We ran DFT (r2SCAN) on SrYPd2 in P4/mmm and found that its g(E$_{F}$) is 0.55 per eV per atom. When zinc-blende CdS in F-43m, no. 216 is calculated with DFT (r2SCAN), the K$_{0}$ is 60 GPa. In experiments on CdS (P63mc), the bulk modulus is 62 GPa.